## tetragonal CuAl2 in #140, free-standing (110) nanofilm (thickness 0.57 nm), 5-layer slab, Al-terminated on both sides, outermost Al–Al interlayer spacing 1.35 Å before relaxation, ordered H adlayer on the top surface at 4.9 atoms/nm²
DFT (r2SCAN) results
remark: this method missed its lab check on elements' work functions
work function Φ averaged over both faces: 4.48 eV

## cubic NiSi2 in #225, free-standing (111) nanofilm (thickness 1.86 nm), 18 atomic layers, Si termination top and bottom, bulk-truncated d12(Si–Ni) = 0.78 Å
PBEsol on rescaled r2SCAN geometries results
remark: this method missed its lab check on elements' work functions
work function: 4.60 eV

## clean (0001) surface of ruthenium, inhibitor layer of pyridine (bound by pyridine → pyridine*), supercell area 1.57 nm², surface density 0.6 molecules per nm²
r2SCAN+rVV10 results
work function Φ: 4.57 eV

## adsorbed layer of H atoms on Al/Rh-terminated RhAl(110), in-plane cell area 1.01 nm²
rev-vdW-DF2 results
work function Φ at 23.7 nm⁻²: 5.14 eV
mean Bader charge per adsorbate at 23.7 per nm²: -0.31 e